Simulation summary

compound, theory, remark, thermodynamic threshold (T = 0 K) [eV]
formation of the ZrCl₂(OSiH₃)⁺/Cl⁻ ion pair in electron collisions with free ZrCl₃(OSiH₃) molecules, PBE0-D3(BJ)//ωB97X-D3(BJ), not checked against measurements, 8.69